Simulation summary

- Rb2NiTe2 (Immm, no. 71), +3% shear strain between [100] and [010]: LDA strain energy 1.774 meV atom⁻¹, shear stress 0.602 GPa
- ordered CoGe0.25Si0.75 (R3, no. 146), +1% biaxial strain in the (10-10) plane: PBEsol unit-cell edge length c 7.789 Å, mass density 7.391 g/cc, mean nearest-neighbour distance 2.315 Å, minimum first-shell distance around Si 2.292 Å, longest Si–neighbour distance in the first coordination sphere 2.794 Å, strain along the (10-10) plane normal -0.751 %